First-principles data

With r2SCAN+rVV10, we obtain for a C atom (in C4H12NO3Si; bonded to 2 H, O and N) of the adsorbed product of the step O-SiMe2(NMe2)* + O3 → O-SiMe2(NMeCH2-OOOH)* (earlier: SiMe2(NMe2)2 binds at O-H and loses NMe2 as HNMe2) on α-cristobalite SiO2(101) with 4.9 single silanols per nm² (coverage 0.61 per nm²) (remark: the product may have lower forms) a minimum C–H bond length of 1.09 Å, a maximum bond distance r_max(C–H) of 1.10 Å, a C-O bond distance of 1.41 Å, a C-N bond distance of 1.46 Å and a vertical offset Δz from the highest non-H atom of the pre-adsorption surface of 2.9 Å. With r2SCAN+rVV10, we obtain for a C atom (in C6H15O3Si; bonded to 2 H, O and C; C-O 1.45 Å, C-C 1.51 Å) of reacted Si(OEt)4 (split into C6H15O3Si (on Ir and O) and C2H5O (on Ir)) on Ir(111)-(2×2) with 0.25 ML of O in fcc sites (θ = 0.98 nm⁻²) (remark: other products may be lower) a minimum C–H bond length of 1.09 Å, a maximum bond distance r_max(C–H) of 1.10 Å and a vertical offset Δz from the highest non-H atom of the pre-adsorption surface of 1.8 Å. Calculations on a C atom (bonded to 2 H and 2 C; one of 2 alike) of intact adsorbed butanal on hydroxylated (1̄11) surface of monoclinic HfO₂ with 2.3 terminal and 2.3 bridging OH groups per nm² (θ = 0.76 nm⁻²) with r2SCAN+rVV10 (remark: a bond of the surface opens) yield a minimum C–H bond length of 1.09 Å, a maximum bond distance r_max(C–H) of 1.10 Å, a d(C–C) of 1.52 Å and a vertical offset Δz from the highest non-H atom of the pre-adsorption surface of 2.5 Å. With r2SCAN+rVV10, we obtain for a C atom (bonded to 2 H, C and Ru, and to Ru of the surface) of intact adsorbed (2,4-dimethylpentadienyl)(ethylcyclopentadienyl)ruthenium on O(2×2)/Ru(0001) surface with hcp-site O at 1/4 ML coverage (θ = 0.99 nm⁻²) a minimum C–H bond length of 1.09 Å, a maximum bond distance r_max(C–H) of 1.11 Å, a d(C–C) of 1.44 Å, a C-Ru bond distance of 2.32 Å, a carbon–ruthenium bond distance to the surface of 2.31 Å and a vertical offset Δz from the highest non-H atom of the pre-adsorption surface of 1.1 Å. Calculations on a C atom (bonded to 3 H and Al) of intact adsorbed AlMe2(OiPr) on pristine molybdenum (110) substrate (θ = 0.89 nm⁻²) with r2SCAN+rVV10 (remark: at best metastable, as a reacted form is lower) yield a minimum C–H bond length of 1.09 Å, a maximum bond distance r_max(C–H) of 1.10 Å, a C-Al bond distance of 1.97 Å and a vertical offset Δz from the highest non-H atom of the pre-adsorption surface of 3.9 Å.